First-principles data

[perturbation theory (r²SCAN)] BeZnSi2P4 (I-42m), temperature: 600, bands: hse06, carriers: electrons, doping: 19: electronic permittivity, as AMSET was given it = 9.1
[perturbation theory (r²SCAN)] rhombohedral Sb₂TeSe₂ (No. 160): electronic permittivity, as AMSET was given it = 25.7
[perturbation theory (r²SCAN)] orthorhombic InScS₃ (No. 36): electronic permittivity, as AMSET was given it = 5.9
[perturbation theory (r²SCAN)] CdGeAsP (I212121): electronic permittivity, as AMSET was given it = 12.4
[perturbation theory (r²SCAN)] Sc₂ZnSe₄ spinel: electronic permittivity, as AMSET was given it = 8.1
[perturbation theory (r²SCAN)] RbK2Au3P2 (R-3m): electronic permittivity, as AMSET was given it = 7.7
[perturbation theory (r²SCAN)] tetragonal CdAg₂SiTe₄ (No. 82): electronic permittivity, as AMSET was given it = 9.1
[perturbation theory (r²SCAN)] tetragonal SnIn₂CdP₄ (No. 121), temperature: 300, bands: hse06, carriers: holes, doping: 19: electronic permittivity, as AMSET was given it = 10.1
[perturbation theory (r²SCAN+U)] orthorhombic VCdCuO₄ (No. 63): electronic permittivity, as AMSET was given it = 5.0
[perturbation theory (r²SCAN)] B1 MgSe: electronic permittivity, as AMSET was given it = 5.8
[perturbation theory (r²SCAN)] orthorhombic Cd₂SeS (No. 33), temperature: 600, bands: hse06, carriers: electrons, doping: 19: electronic permittivity, as AMSET was given it = 5.9
[perturbation theory (r²SCAN)] rhombohedral InSiTe₃ (No. 148), temperature: 600, bands: hse06, carriers: electrons, doping: 19: electronic permittivity, as AMSET was given it = 10.8
[perturbation theory (r²SCAN)] tetragonal Zn₄Se₃S (No. 121), temperature: 300, bands: hse06, carriers: electrons, doping: 19: electronic permittivity, as AMSET was given it = 6.1
[DFT (r2SCAN)] cubic Pt₃Ce₃Sb₄ (No. 220), temperature: 600, carriers: electrons, doping: 19: electronic permittivity, as AMSET was given it = 38.9
[perturbation theory (r²SCAN)] orthorhombic Ba₅B₃O₉CN (No. 20): electronic permittivity, as AMSET was given it = 3.1
[perturbation theory (r²SCAN)] monoclinic Ga₂InTe₃ (No. 12): electronic permittivity, as AMSET was given it = 7.9
[perturbation theory (r²SCAN)] rhombohedral ZnMg₄Se₅ (No. 160): electronic permittivity, as AMSET was given it = 4.6
[perturbation theory (r²SCAN)] Tl2GeSe3 (P-1): electronic permittivity, as AMSET was given it = 8.5
[perturbation theory (r²SCAN)] NaBeAs (P63/mmc), temperature: 900, bands: hse06, carriers: holes, doping: 19: electronic permittivity, as AMSET was given it = 7.1
[perturbation theory (r²SCAN)] trigonal Zn₄CdTe₅ (No. 156): electronic permittivity, as AMSET was given it = 7.6
[perturbation theory (r²SCAN)] orthorhombic In₂Sr₃P₄ (No. 58), temperature: 600, bands: hse06, carriers: electrons, doping: 19: electronic permittivity, as AMSET was given it = 8.5
[perturbation theory (r²SCAN)] rhombohedral HgMgTe₂ (No. 160): electronic permittivity, as AMSET was given it = 8.4
[perturbation theory (r²SCAN)] ZnInON (Pca21): electronic permittivity, as AMSET was given it = 6.7
[perturbation theory (r²SCAN)] monoclinic In₂Zn₃Te₆ (No. 5), temperature: 900, bands: hse06, carriers: electrons, doping: 19: electronic permittivity, as AMSET was given it = 8.6